bare a-InGaZnO4, surface Zn atom (bonded to H and 3 O; 1.1 Å below the adsorbate-free surface's top heavy atom) beside intact adsorbed SiH2I2, adsorbed at an areal density of 0.86/nm²; PBEsol ΔSCF on r2SCAN+rVV10 geometries (remark: its lab check passed, but had no case like this; one small patch, and a learned potential made the glass; at best metastable, as a reacted form is lower); core-level Zn 2p3/2 binding-energy shift (relative to the substrate's own line) 1.25 eV
clean wurtzite ZnO(10-10), surface Zn atom (bonded to 2 O, and to N of the adsorbate; 0.2 Å above the adsorbate-free surface's top heavy atom) beside the adsorbed product of the step Hf(NMe2)4 → Hf(NMe2)3* + NMe2*, adsorbed at an areal density of 0.75/nm²; PBEsol ΔSCF on r2SCAN+rVV10 geometries (remark: its lab check passed, but had no case like this; the product may have lower forms); core-level Zn 2p3/2 binding-energy shift (relative to the substrate's own line) 0.35 eV